Calculated properties

## AgErBaS3 (C2/m)
HSE06 results
formation energy: -1.8 eV/atom

## Sc3PS2 (Immm)
r2SCAN results
density: 3.52 g/cm³
energy above competing phases: -5 meV/atom
cohesive energy: 5.58 eV/atom
states at Fermi level: 0.42 per eV per atom

## HfS3 (P21/m)
r2SCAN+rVV10 results
density: 5.58 g/cm³
energy above competing phases: -39 meV/atom
cohesive energy: 5.37 eV/atom
experimental value: density 5.7 g/cm³

## B2 CuSc
r2SCAN+rVV10 results
shear modulus: 46 GPa
Young's modulus: 119 GPa

## ordered ZnSe0.75S0.25 (I-42m), temperature: 300, bands: hse06, carriers: electrons, doping: 19
phonons at Γ and the response to a field (r2SCAN+rVV10) results
static permittivity, as AMSET was given it: 9.1
polar phonon's effective energy: 34 meV

## NbTi2La2RbO10(103) slab (P4mm)
r2SCAN results
surface energy: 1.0 J/m2

## FeCuAg2O4 (P2/m)
r2SCAN+U results
volume: 12 Å³/atom

## Ag6BaGe2(113) slab (P4/mmm)
r2SCAN+rVV10 results
work function: 3.7 eV

## Al5Ag3Ba(001) slab (Cmcm)
PBEsol results
surface energy: 1.0 J/m2

## Hf6C5N (C2/m)
r2SCAN results
volume: 12 Å³/atom

## CuTi4O2(10-14) slab (R-3m)
r2SCAN results
work function: 3.6 eV

## PbSb2O6-type CaSb2O6 (P-31m)
r2SCAN+rVV10 results
formation energy: -2.1 eV/atom